DFT results

Na4CaCl6 [Cmcm] by r2SCAN → enthalpy of formation -2.25 eV atom⁻¹
D03 Fe3Ge by r2SCAN → Bader volume averaged over Fe sites 11.1 Å^3, Bader volume averaged over Ge sites 14.2 Å^3
As3Ga2In [Cc] by r2SCAN+rVV10 → avg. Bader charge (In) 0.82 e, avg. Bader charge (Ga) 0.77 e, avg. Bader charge (As) -0.79 e
Ta2Al3 [C2/m] by r2SCAN → absorptive part ε_2 of the interband dielectric function averaged from 800 to 2500 nm 28
LaAuOSe [P21] by r2SCAN+rVV10 → DOS effective mass m_d* of the conduction band 1.4 m_0, effective density of states in the conduction band at 300 K 4.1e+19 per cm³, energy separation to the next conduction band 0.04 eV, hole effective mass 1.2 m_0, m_h* (DOS) 2.7 m_0, effective valence band density of states (300 K) 1.1e+20 per cm³
BaNi2P4 [Immm] by r2SCAN → plasma energy 3.46 eV, root mean square (RMS) electron velocity on the Fermi surface 5.45 ×10⁵ m/s, product of resistivity and mean free path 23.2 ×10⁻¹⁶ Ω m², minimum plasma frequency 3.07 eV, highest plasma frequency ω_p in any direction 4.06 eV, resistivity–mean free path product along the best axis 17.0 ×10⁻¹⁶ Ω m²
CrMnMoV [F-43m] by r2SCAN → reflectance (λ = 450 nm) 58 %, reflectance (λ = 550 nm) 58 %, reflectance (λ = 633 nm) 58 %, reflectance (λ = 650 nm) 58 %
Cd3F12Rb2Sc [R-3m] by r2SCAN → Bader volume averaged over Rb sites 32.3 Å^3, Bader volume averaged over Cd sites 13.7 Å^3, Bader volume averaged over Sc sites 8.0 Å^3, Bader volume averaged over F sites 17.3 Å^3
As3Fe2Mn3Rh [Amm2] by r2SCAN → shear modulus of elasticity 57.3 GPa, Young modulus 151 GPa, Poisson's ratio ν 0.31, D_calc 8.00 g/cm³, hydrostatic bulk modulus 135 GPa, universal anisotropy factor A_U 0.05
Al2InPd5 [I4/mmm] by r2SCAN → bandwidth of hyperbolic dispersion 0.00 eV, absorptive part ε_2 of the interband dielectric function averaged from 800 to 2500 nm 26
La4PtSn [P21/m] by r2SCAN → magnetic moment per atom 0.00 μ_B/atom
strontium orthogermanate (Sr2GeO4) [P21/m] by r2SCAN → electron mass parallel to the b-axis 0.41 m_0, conduction-band effective mass at 8° from the a axis 0.45 m_0, electron effective mass in a direction tilted 8 degrees from the perpendicular to the ab plane 0.47 m_0
F11NpZr2 [Ibam] by r2SCAN+U → enthalpy of formation -4.08 eV atom⁻¹
Ag8AlIn2 [C2/m] by r2SCAN → reflectance (λ = 450 nm) 58 %, reflectance (λ = 550 nm) 70 %, reflectance (λ = 633 nm) 72 %, reflectance (λ = 650 nm) 72 %
Lu2Se4Sr [Pnma] by HSE06 → theoretical band gap 2.17 eV
C8H4F4N2O [P-1] by r2SCAN+rVV10 shifted to the HSE06 gap → long-wavelength index of refraction 1.73, high-frequency dielectric constant 2.98, 589 nm refractive index 1.77, double refraction at long wavelengths 0.500, double refraction for 589 nm light 0.560, Abbe value 23